Simulation summary

Se substituting for N (Se<sub>N</sub>) in rhombohedral ZrTiCN (R3m, no. 160) (1 in 7) was studied in DFT (r2SCAN), where its unit cell dimension a equals 3.223 Å, its c-axis lattice parameter equals 15.74 Å, its average distance from the impurity site to the 6 nearest atoms equals 2.497 Å and its ΔV<sub>atom</sub>/V<sub>atom</sub> equals 5.053 %. Within DFT-PBEsol, MgTl2CoF6 (Fm-3m) is found to have a unit cell dimension a of 8.177 Å. Within DFT (r2SCAN), Te substituting for Se (Te<sub>Se</sub>) (site 1 of 6) in monoclinic Zn<sub>5</sub>CdSe<sub>6</sub> (Cm, no. 8) (1 in 18) is found to have a unit cell dimension a of 15.13 Å, a lattice parameter b of 4.063 Å, a c-axis lattice parameter of 9.736 Å, an average distance from the impurity site to the 4 nearest atoms of 2.621 Å and a ΔV<sub>atom</sub>/V<sub>atom</sub> of 1.312 %. Within DFT (r2SCAN), Li substituting for Ga (Li<sub>Ga</sub>) (site 1 of 3) in orthorhombic Ga<sub>3</sub>Sc<sub>4</sub>Ge (Pmm2, no. 25) (1 in 12) is found to have a unit cell dimension a of 3.826 Å, a lattice parameter b of 4.047 Å, a c-axis lattice parameter of 10.20 Å, an average distance from the impurity site to the 9 nearest atoms of 2.870 Å and a ΔV<sub>atom</sub>/V<sub>atom</sub> of 0.346 %. La substituting for Ba (La<sub>Ba</sub>) (next to 12 Ba) in hexagonal SrBa<sub>3</sub> (P-6m2, no. 187) (1 in 27) was studied in DFT (r2SCAN), where its unit cell dimension a equals 4.420 Å, its c-axis lattice parameter equals 14.66 Å, its average distance from the impurity site to the 12 nearest atoms equals 4.360 Å and its ΔV<sub>atom</sub>/V<sub>atom</sub> equals -2.063 %. hexagonal Cd<sub>3</sub>S<sub>2</sub>Se (P6<sub>3</sub>mc, no. 186) was studied in hybrid DFT (HSE06), where its unit cell dimension a equals 4.229 Å, its c-axis lattice parameter equals 20.67 Å, its density ρ equals 4.983 g cm⁻³, its mean nearest-neighbour (NN) spacing equals 2.569 Å and its minimum distance between any two atoms equals 2.553 Å. Within DFT (r2SCAN), tetragonal NbZr<sub>4</sub>C<sub>4</sub> (I4/m, no. 87) is found to have a unit cell dimension a of 7.329 Å, a c-axis lattice parameter of 4.726 Å, a density ρ of 6.618 g cm⁻³, a mean nearest-neighbour (NN) spacing of 2.218 Å and a minimum distance between any two atoms of 2.214 Å. Within DFT (r2SCAN), tetragonal Au<sub>3</sub>Mg<sub>2</sub>Ca (P4/mmm, no. 123) is found to have a unit cell dimension a of 3.369 Å, a c-axis lattice parameter of 10.27 Å, a density ρ of 9.686 g cm⁻³, a mean nearest-neighbour (NN) spacing of 2.881 Å and a Ca–neighbour distance averaged over the 14 closest atoms of 3.260 Å.